DFT results

- Ti2GeO2 (C2/m): r2SCAN (remark: the magnetic order is undecided) magnetic moment 0.05 Bohr magnetons per atom
- Cr4CoAlB4 (Pmm2): r2SCAN (remark: the magnetic order is undecided) magnetic moment 0.22 Bohr magnetons per atom
- Co3B7O13Br (Cc): r2SCAN magnetic moment 0.38 Bohr magnetons per atom
- BeB9O13(OH)3 (P1): r2SCAN magnetic moment 0.00 Bohr magnetons per atom
- NiAl2O5 (P21/m): r2SCAN+U magnetic moment 0.00 Bohr magnetons per atom
- Li2Se (C2/m): r2SCAN magnetic moment 0.00 Bohr magnetons per atom
- MgPtSn2 (C2): r2SCAN magnetic moment 0.00 Bohr magnetons per atom
- LiSrCuO2 (P4122): r2SCAN magnetic moment 0.00 Bohr magnetons per atom
- Mo4Si (R-3c): r2SCAN magnetic moment 0.00 Bohr magnetons per atom
- BiScSnO5 (C2/c): r2SCAN+rVV10 magnetic moment 0.00 Bohr magnetons per atom
- ZrBe3 (R-3m): r2SCAN magnetic moment 0.20 Bohr magnetons per atom
- Bi4O5S (P1): r2SCAN+rVV10 magnetic moment 0.00 Bohr magnetons per atom
- LaNbV2Se5 (P1): r2SCAN+rVV10 magnetic moment 0.00 Bohr magnetons per atom
- Sr3Co2O5Br2 (C2): HSE06+D3 magnetic moment 0.00 Bohr magnetons per atom
- Cu2NiWS5 (Cmcm): r2SCAN+rVV10 magnetic moment 0.11 Bohr magnetons per atom
- YMo4N5 (Pmma): r2SCAN magnetic moment 0.00 Bohr magnetons per atom